beta-trigermanium tetranitride, on the r2SCAN structure / RPA / ΔHf -0.13 eV per atom; vs expt.: Ge3N4 (phase not stated): formation enthalpy -61.9 kJ/mol (298 K)